Calculated properties

Q: What does DFT-PBEsol give for CaSrAu4 (space group C2/m)?
A: The mean atomic volume is 23.1 Å³/atom.